When a-InGaZnO (In:Ga:Zn = 1:1:2) (without defects) is calculated with r2SCAN with semicore states (remark: such values missed their lab check; a learned potential made the glass), the site- and sample-averaged magnitude of the quadrupolar coupling C_Q for ¹⁷O (8 quenched samples) is 3.51 MHz, the mean ¹⁷O QCC magnitude (C_Q, lowest of 8 quenched configurations) is 3.29 MHz, the mean absolute ¹⁷O quadrupolar coupling constant C_Q (maximum of 8 quenched samples) is 3.67 MHz, the 1σ variation of the mean ¹⁷O C_Q magnitude across 8 quenched samples is 0.11 MHz, the mean magnitude of the ⁶⁷Zn nuclear quadrupole coupling constant C_Q, averaged over 8 quenched samples is 23.2 MHz and the lowest average absolute ⁶⁷Zn quadrupole coupling constant C_Q of 8 quenched models is 20.7 MHz.